According to DFT (PBEsol), Ir72Ta18N10 with an amorphous structure (rapidly cooled from the liquid state) (remark: a learned potential made the glass) has a density (ρ) of 19.6 g/cm³.
According to r2SCAN+rVV10, wurtzite GaN alloyed with Sr and Ge at 4.17% and 4.17% of the cation sites, respectively (fully relaxed, single Ga44Sr2Ge2N48 SQS) has a density ρ of 6.054 g/cm³, an effective polar phonon frequency normal to the c axis of 539 1/cm and an effective polar phonon frequency along c of 513 1/cm.
According to DFT (PBEsol), randomly distributed substitutional Zn on Ru sites in Ru (space group P63/mmc) (defect-to-lattice-site ratio 6.2:100) has a density ρ of 12.4 g/cm³ and a volume change relative to the perfect crystal with the same number of lattice sites (uncertainty at least 0.5 percentage points) of 0.1 %.
At the DFT (PBEsol) level, randomly distributed substitutional Mo on W sites in W (space group Im-3m) (defect-to-lattice-site ratio 25.0:100) shows a density ρ of 17.4 g/cm³ and a volume change relative to the perfect crystal with the same number of lattice sites (uncertainty at least 0.5 percentage points) of -0.6 %.
At the DFT (PBEsol) level, randomly distributed substitutional Sb on Mo sites in Mo (space group Im-3m) (defect-to-lattice-site ratio 12.0:100) shows a density ρ of 10.4 g/cm³ and a volume change relative to the perfect crystal with the same number of lattice sites (uncertainty at least 0.5 percentage points) of 3.6 %.
At the DFT (PBEsol) level, randomly placed Pt atoms on Cu sites in Cu (space group Fm-3m) (2.9 per 100 lattice sites) shows a density ρ of 9.78 g/cm³ and a volume change relative to the perfect crystal with the same number of lattice sites (uncertainty at least 0.5 percentage points) of 1.5 %.
According to DFT (PBEsol), randomly distributed substitutional Ga on Si sites in NiSi (space group Pnma) (Si-site fraction 24%, overall site fraction 12.0/100) (remark: a cell changed shape, which a film might not allow) has a density ρ of 6.67 g/cm³ and a volume change relative to the perfect crystal with the same number of lattice sites (uncertainty at least 0.5 percentage points) of 1.8 %.
According to DFT (PBEsol), randomly distributed substitutional Zn on Co sites in CoSi2 (space group Fm-3m) (Co-site fraction 17%, overall site fraction 5.8/100) has a density ρ of 4.97 g/cm³ and a volume change relative to the perfect crystal with the same number of lattice sites (uncertainty at least 0.5 percentage points) of 3.5 %.
At the DFT (PBEsol) level, Ti48C12N40 with an amorphous structure (rapidly cooled from the liquid state) (remark: some light atoms bonded to each other; a learned potential made the glass) shows a density (ρ) of 4.62 g/cm³.
At the DFT (PBEsol) level, Mo60N15O25 with an amorphous structure (rapidly cooled from the liquid state) (remark: a learned potential made the glass) shows a density (ρ) of 8.44 g/cm³.
According to r2SCAN+rVV10, the monoclinic polymorph of ZrO2 (P21/c) with 12.5% overall cation-site Ce occupancy built up by filling adjacent cation layers in turn parallel to the bc plane of the polar phase (variable-cell relaxation to zero stress, Zr28Ce4O64 supercell) has a density ρ of 5.983 g/cm³ and an ω_eff of the polar phonons of 332 1/cm.
At the r2SCAN+rVV10 level, polar o-Hf0.5Zr0.5O2 co-doped on the cation sublattice with Al (6.25%) and P (6.25%) (fully relaxed, single Hf14Zr14Al2P2O64 SQS) shows a density ρ of 7.637 g/cm³ and an ω_eff of the polar phonons of 292 1/cm.